We ran MACE-MPA-0 (machine-learned potential) on Y4SnC2Bi in P-6m2, hexagonal and found that its elastic constant C44 is 36.87 GPa, its Poisson's ratio (Hill average) is 0.272, its longitudinal speed of sound in a polycrystal is 4.439 km/s, its transverse speed of sound in a polycrystal is 2.485 km/s and its elastic Debye temperature is 290.4 K. We ran r2SCAN+SOC on a Ga-on-Si substitution (Ga(Si)) (site 4 of 4) in ordered Si3.5Ge2.5C in C2, monoclinic (1 in 21) (remark: doubtful: it includes the strain energy of another functional's geometry) and found that its substitution energy is 0.38 eV. We ran r²SCAN on Y2NbVSe8 in I-4, tetragonal and found that its formation energy is -1.17 eV per atom. We ran GAM on L12 NbRu3 and found that its volume is 14.7 Å³ per atom. When MgPbS2(11-20) in R-3m, rhombohedral (7.8 Å film) is calculated with N12, the electron affinity is 2.74 eV. We ran HSE06 on a neutral vanadium-on-Pt antisite (site 2 of 3) in VPt5Ni6 in Immm, orthorhombic (36-atom cell, from the pure elements) (remark: doubtful: it includes the strain energy of another functional's geometry) and found that its formation energy is -1.03 eV. We ran MVS on the (110) surface of Ba3Pd2Zn4 in C2/m (8.3 Å film) and found that its work function is 2.71 eV. We ran r²SCAN on a Li-on-Nb substitution (Li(Nb)) in A15 Nb3Ir (1 in 24) and found that its density of states within about 0.4 eV of the Fermi level is 0.647 states/eV per atom. When VTaO4(010) in P21/c, monoclinic (4.7 Å film) is calculated with PBEsol+DMFT, the largest lasting moment of a d shell in the paramagnet is 1.941 μB and the largest instantaneous moment of a d shell is 2.146 μB. When Sc3Zr(0001) in P63/mmc, hexagonal (10.1 Å film) is calculated with TM, the work function is 3.79 eV. We ran PBEsol on NbCoP(100) in Pnma, orthorhombic (6.1 Å film) and found that its surface energy is 3.00 J/m². We ran HSE06 on BaIrGeO6(11-20) in P312, trigonal (10.2 Å film) (remark: not the ground state) and found that its largest spin moment on one atom is 1.341 μB.